DFT results

rhombohedral ScAlO$_3$ (scandium orthoaluminate) [R3c, #161], (11$\bar{2}$0) facet, 7.7 Å slab / DFT (PBE) / E$_{vac}$ − E$_{VBM}$ 6.58 eV
orthorhombic Hf$_2$Ti$_4$SiGeO$_{16}$ [I222, #23] / DFT (PBEsol) / density 5.452 g/cc / mean nearest-neighbour (NN) spacing 1.887 Å / length of lattice vector a 5.326 Å / unit-cell parameter b 9.691 Å / unit-cell edge length c 10.68 Å / mean interatomic distance between germanium and its 6 nearest neighbouring atoms 1.910 Å
monoclinic Sb$_4$S$_4$BrI$_3$ [Pm, #6], arsenic dopant on a sulfur site (site 3 of 4), substitution level 1/8 / PBEsol+D3 (remark: doubtful: the moment doesn't fit the electron count, so bands are partly filled on this k-mesh) / total magnetic moment per cell 0.868 Bohr magnetons / maximum local spin moment 0.215 Bohr magnetons
PdCoO$_2$ delafossite, (11$\bar{2}$0) facet, 5.6 Å slab / DFT (PBE) (remark: doubtful: it includes the strain energy of another functional's geometry) / γ$_{surf}$ 1.45 J/m^2